monoclinic Ag₂HgGeSeTe₃ (space group Cm, monoclinic), ordered Cm structure with 50% unlike-atom pairs by PET-OMat-S (machine-learned potential) → average volume per atom 32 Å3/atom
LiY2RuO6 (space group C2/m), at 20 GPa by HSE06 → largest on-site spin moment 2.095 μ_B
rhombohedral AgPSe₂ (space group R3̄m, rhombohedral) by RPA@r²SCAN → formation energy 0.1 eV atom⁻¹
orthorhombic calcium gallium oxide (Ca₂Ga₂O₅) (space group Ima2, orthorhombic), +1% (001) biaxial strain by HSE06 → calculated VBM–CBM gap 3.8 eV
monoclinic gallium titanium oxide (Ga₄TiO₈) (space group C2/m, monoclinic) by HSE06 → calculated VBM–CBM gap 4.2 eV
tetragonal intermetallic Zr₄NiCu (space group I422, tetragonal) by HSE06 → calculated VBM–CBM gap 0.0 eV
orthorhombic ScB₃N₄ (space group Amm2, orthorhombic), Ima2 ordered phase by HSE06 → average volume per atom 8 Å3/atom
NiAs-type chromium monosulfide, with the lattice vectors of NbS by r²SCAN → N(E) within ~0.2 eV of E_F 0.486 states/eV per atom, average Fermi velocity 3.175 10⁵ m/s, spin polarization around the Fermi energy 40.80 %, Voigt–Reuss–Hill shear modulus 40.32 GPa, Hill-averaged Young's modulus 96.93 GPa, stiffness matrix element C11 128.3 GPa